Computed values

We ran HSE on Bi₂InNbO₇ in #74 and found that its volume is 14 Å3/atom.

We ran r²SCANh on Zn8InO5(BO3)2(OH)3 in C2 and found that its volume is 13 Å3/atom.

We ran r²SCAN+rVV10 on CdZn2Se3 in Imm2 and found that its volume is 24 Å3/atom.

When Pr3Cu4Sn4 in Immm is calculated with r²SCAN, the volume is 22 Å3/atom.